Calculations on Sn2SbTe (I41/amd, No. 141) with r2SCAN+rVV10 yield a zz component of the Sn electric-field-gradient tensor in its principal axis system of -8.03 ×10²¹ V/m², an EFG asymmetry (Sn) of 0.77, a zz component of the Sb electric-field-gradient tensor in its principal axis system of -9.54 ×10²¹ V/m², an EFG asymmetry (Sb) of 0.00, a magnitude of e²qQ/h at the Sb site of 125 MHz and a highest zero-field quadrupole resonance frequency of the Sb nuclei of 37.6 MHz.